Calculated properties

Rh(CH₂CHCH₂)(CO)₂(ads) → Rh(CH₂CHCH)(CO)₂(ads) + H(ads) on Rh(111) at a NH precoverage of 6.0 nm⁻², surface cell area 1.01 nm² by rev-vdW-DF2 (remark: this method missed its lab check on clean surfaces' barriers; the layer rearranges into a higher form than its reference, and a lower one may exist) → activation energy (E_a) relative to the adsorbed reactant state 0.92 eV, transition-state level on the energy profile, with the gas-phase reactant as zero -1.46 eV, E_TS(covered) − E_TS(clean), both relative to the gas phase 1.12 eV
gaseous Mo(NtBu)(OH), name: (tert-butylimido)(hydroxo)molybdenum by binary-encounter-Bethe (BEB) theory on G0W0 levels//ωB97X-D3(BJ) (remark: not checked against measurements) → total cross section for ionization by electron impact at 8 eV 0.0432 Å², total cross section for ionization by electron impact at 10 eV 0.630 Å², total cross section for ionization by electron impact at 12 eV 1.66 Å², total cross section for ionization by electron impact at 15 eV 4.23 Å², total cross section for ionization by electron impact at 20 eV 9.14 Å², total cross section for ionization by electron impact at 30 eV 15.8 Å²
monoclinic hafnium oxide, fluorine replacing oxygen neighboring barium replacing hafnium, charge -1, on the O site with 3 Hf at 2.04 to 2.14 Å, atom: Ba with 6 O at 2.36 to 2.60 Å and 1 F at 2.42 Å, part of the defect by DFT-r2SCAN → QTAIM atomic charge of Ba in the ground state 1.58 e
initially bare Si(100), with buckled dimers (p(2×2)), after adsorbing 3.4 S per nm², reaction 1/2 S2(g) → S(surface), 1.18 nm² cell by r2SCAN+rVV10 (remark: this method missed its lab check on metals; a rebuilt layer, which a real surface needn't reach) → avg. reaction energy, zero to current coverage -2.47 eV, mean ΔE_rxn from 1.7 nm⁻² up to this coverage -2.39 eV
a free-standing (101) film of 6 cation layers cut from tetragonal (P42/nmc) ZrO2, indexed on a 3.6 × 3.6 × 5.2 Å cell, with 2 H2O taken up on each face, doped with 1 Si for Zr per 45 Å² cell, dopants in the middle layers by r2SCAN+rVV10 (remark: not checked against measurements) → average effective coordination number (ECN) of silicon atoms 4.0, avg. bond length (Si) 1.688 angstrom, average net Bader charge per Si atom 3.20 e, mean Δ(bond vector) far from dopants 0.05 angstrom
hydroxylated (111) surface of bixbyite Y₂O₃ with a bridging OH density of 3.1 nm⁻², band of the O-H stretch of OH bonded to three Y (2 modes per cell) at the reacting site before the step O-H* + MoO2Cl2 → O-MoO2Cl* + HCl, cell area 1.9 nm² by DFT-PBEsol (remark: such values missed their lab check in r2SCAN+rVV10) → harmonic vibrational frequency (intensity-weighted average) 3719 1/cm
cubic diamond (carbon), tungsten on a lattice site, q = +1, S = 1/2, near-D2d symmetry by DD-PBE0 on HSE06 geometries → total net spin on carbon atoms 0.31 electrons, total net spin on tungsten atoms 0.69 electrons
gas-phase dissociative ionization e⁻ + Ti(OMe)4(OMe2) → Ti(OMe)4⁺ + Me2O + 2 e⁻ by r2SCAN-D4//ωB97X-D3(BJ) (remark: not checked against measurements) → reaction threshold energy from thermochemistry at 0 K 8.93 eV